DFT results

compound; symmetry; system; method; remark; result
adsorbate-free AlN(10-10); -; ordered monolayer of the carboxylic acid C9H18O2 (R-COOH → RCOO* + H*, R = octyl, H* on a surface anion); r2SCAN+rVV10 on rev-vdW-DF2 geometries; "not checked against measurements; a small difference, which magnifies errors"; "reaction energy per added molecule (on going from 2.59 to 3.24 per nm², negative if favourable) -5.6 eV; reaction energy per added molecule (on going from 3.24 to 4.32 per nm², negative if favourable) -2.9 eV"
Gd in place of Hf paired with a vacancy of O at the 180° domain wall on (100) in polar orthorhombic (Pca21) Hf0.5Zr0.5O2; -; with the tetragonal pattern reversed and the polar layers in register, cations ordered in planes that alternate along c, charge +1, defect at (0, 0, 0) and (0.25, -0.25, 0.25) of the non-polar parent's cell, 3-fold O site, one defect per 51 Å² of wall; LDA on r2SCAN+rVV10 geometries; "not checked against measurements; the wall slides freely from some places; uncorrected for its images' field, which can attract the wall"; binding energy to the wall (positive if they attract) 1.216 eV
pentamolybdenum trisilicide; I4/mcm; W5Si3-type, (110)[001] shear, other stress components relaxed; r2SCAN meta-GGA; -; "strain normal to the plane (at 1.4% shear strain) 0.0 %; strain normal to the plane (at 3.5% shear strain) 0.1 %; strain normal to the plane (at 7% shear strain) 0.3 %; strain normal to the plane (at 10.5% shear strain) 0.6 %; strain normal to the plane (at 14% shear strain) 1.0 %; strain normal to the plane (at 17.5% shear strain) 1.6 %"
gas-phase formation of WOClF3 and BCl2F from WOF4 and BCl3 via ligand exchange; -; -; transition-state theory with Eckart tunneling on ωB97M-V//ωB97X-D3(BJ); not checked against measurements; "log10 of the reaction probability per collision (100 °C, high-pressure limit) -7.5; log10 of the reaction probability per collision (200 °C, high-pressure limit) -7.0; log10 of the reaction probability per collision (300 °C, high-pressure limit) -6.7; log10 of the reaction probability per collision (400 °C, high-pressure limit) -6.4"
AlCl2F···HCl precursor complex on the gas-phase protolysis pathway to AlCl3 + HF; -; spin multiplicity 1; ωB97X-D3(BJ); -; "Al-F distance (bond that the reaction breaks) 1.66 Å; Al-F Mayer bond order (bond that the reaction breaks) 1.08; H-Cl distance (bond that the reaction breaks) 1.29 Å; H-Cl Mayer bond order (bond that the reaction breaks) 0.93; Al-Cl distance (bond that the reaction forms) 2.49 Å; Al-Cl Mayer bond order (bond that the reaction forms) 0.41"
HI on Cl-precovered Ru(0001) (6.9 Cl/nm²); -; A = 1.02 nm²; rev-vdW-DF2; this method missed its lab check on clean surfaces; adsorption energy (negative if bound) -0.29 eV
the reaction SiBr3CH3* → SiBr3* + CH3* on Sc/Si-terminated ScSi(010) (axes c < a < b); -; -; rev-vdW-DF2; "this method missed its lab check; it probably has a faster way to split; only an estimate, as no saddle converged; a reactant or product has no intact minimum"; energy of the transition state relative to the gas-phase reactant -1.48 eV
gas-phase abstraction ScCp2Cl + SiH3 → ScCp2 + SiH3Cl; -; -; ωB97M-V//ωB97X-D3(BJ); -; "Eckart tunneling factor at the highest transition state (100 °C) 1; Eckart tunneling factor at the highest transition state (200 °C) 1; Eckart tunneling factor at the highest transition state (300 °C) 1; Eckart tunneling factor at the highest transition state (400 °C) 1"
monoclinic ZrO2; P21/c; Ga on Zr's site next to Ga on Zr's site, charge -1, spin 1/2, about C1 symmetry, nucleus: O with 1 Ga at 1.98 Å and 1 Zr at 2.20 Å, with the most spin; HSE06 hybrid DFT; this charge is never the stable one; "principal ¹⁷O hyperfine value (smallest in size) 71.7 MHz; principal ¹⁷O hyperfine value (middle in size) 72.7 MHz; principal ¹⁷O hyperfine value (largest in size) -295 MHz; core-polarization part of the isotropic ¹⁷O hyperfine coupling 105 MHz"
cubic indium(III) phosphide; F-43m; substitutional Bi impurity at the In site (BiIn), total spin moment of 0 μB in the +2 charge state and 1 μB in the +1 charge state; HSE06 hybrid DFT; -; "mass-weighted displacement ΔQ between the charge states (+2/+1) 1.60 amu^½ Å; largest displacement of an atom between the charge states (+2/+1) 0.08 Å"
amorphous In-Ga-Zn oxide (In:Ga:Zn = 1:1:2); -; "Zn atom (bonded to 3 O; to 4 O without the defect; 1.72 Å from the defect) (the lower in coupling of 2 such) at an O vacancy (charge 0; the missing O was bonded to 1 Ga and 3 Zn; nearest metals Ga at 1.4 Å, Zn at 1.7 Å, Zn at 1.7 Å, Zn at 2.3 Å and Zn at 3.3 Å)"; HSE06 on r2SCAN geometries; "such values missed their lab check; a learned potential made the glass"; quadrupole coupling C_Q of ⁶⁷Zn 9.9 MHz
aqueous cleavage of the Si-H bond of SiH2(CH3)-H (a cluster model of hydrogen-rich SiC or SiCO) by HF; -; 3 extra explicit H2O, [etchant] = 1 M, direct route, no adduct; ωB97M-V/SMD//B3LYP-D4; "this method missed its lab check; the change with temperature is unreliable"; "Gibbs energy barrier at 80 °C (largest rise from the reactants or any minimum reached first) 106.5 kJ/mol; log10 of the Eyring rate per bond in s⁻¹ (80 °C, 1 mol/L of etchant) -2.9"
Ce_Zn-doped Zn2SnO4 (P4122) at 12.5% site fraction, 3.1×10²¹ Ce/cm³; -; periodically repeated neutral dopants, site with 4 O neighbors, r2SCAN lattice constants of the pristine host, no SOC; HSE06 on r2SCAN geometries; "not checked against measurements; unreliable, as the coarse k-mesh may polarize the carriers falsely"; "spin splitting of the valence band edge (minority minus majority) 0.002 eV; spin splitting of the conduction band edge (minority minus majority) 0.026 eV"
hydroxylated bixbyite Y2O3(111) surface with 3.1 bridging OH/nm²; -; "gain peak (mostly the antisymmetric deformation of CH3 bonded to Si; the higher in wavenumber of 2 such) in the infrared difference spectrum (after less before, reacting groups only, field normal to the surface, 20 cm-1 line width) of the step O-H* + SiMe3(NMe2) → O-SiMe3* + HNMe2, simulation cell of 1.9 nm²"; r2SCAN+rVV10; "not checked against measurements; the product may have lower forms"; infrared intensity gained (per cell, as that of one line of the same height) 3.0 km/mol
adsorbate-free NiAl(110); -; ordered monolayer of the phosphonic acid C11H25O3P (R-PO(OH)2 → RPO3H* + ½ H2, R = undecyl), 4.33 molecules/nm², 1 per cell; rev-vdW-DF2; this kind of calculation missed its lab check; monolayer thickness (from the uncoated surface's top atom to the molecules', not counting H) 14.5 Å
protonolysis reaction BBrI2(g) + HI(g) → BI3(g) + HBr(g); -; -; ωB97X-D3(BJ); -; "activation entropy at 298 K and 1 bar (from separated reactants, singlet path) -147.2 J/(mol K); zero-point contribution to the activation enthalpy (from separated reactants, singlet path) -3.9 kJ/mol"